Simulation summary

Compound	Space group	Case	Method	Result
Co4LaB	P6/mmm	Zr_La center (18-fold site), 1 of 6 replaced	DFT (PBEsol)	lattice constant a 5.003 angstrom; length of lattice vector c 6.764 angstrom; average bond length at the dopant site (18 nearest neighbors) 2.822 angstrom; ΔV/V (per-atom volumes) -1.687 %
Ga2InNi2	-	(10-10) thin film, around 11 Å in thickness, indices relative to the ordered structure's axes, outermost Ga exchanged for Zn	hybrid DFT (HSE06)	D(E) averaged from about 0.2 eV below to about 0.2 eV above E_F 0.348 states/eV per atom
ZnCu3Ca2Ge4	P-4m2	neutral B_i center, 30-atom supercell, referenced to the pure elements	DFT (r2SCAN)	defect formation energy 2.57 eV
hexagonal WC	P-6m2	Mn_W center, 1 of 18 replaced	DFT (PBEsol)	D(E) averaged from about 0.4 eV below to about 0.4 eV above E_F 0.158 states/eV per atom
(0 1 0)-oriented AlInPSb surface	Cc	4.2 Å thin film	PBEsol+D3(BJ)	conduction band minimum below the vacuum level 3.52 eV
Sn2Si7C	R3m	neutral C-on-Si antisite (site 5 of 7), 40-atom cell	DFT (r2SCAN)	average outward movement of the atoms coordinating the defect site -0.302 angstrom; largest displacement of a host atom 0.346 angstrom
UCaLiF8	I-4	Mo_U center, 1 of 4 replaced	hybrid DFT (HSE06)	theoretical HOMO-LUMO energy gap ΔE_HL 2.827 eV; M_tot per cell 4 Bohr magnetons; maximum site-projected spin moment 1.008 Bohr magnetons
AlV3N	Cmcm	-	hybrid DFT (HSE06)	mean atomic volume 11.7 Å³/atom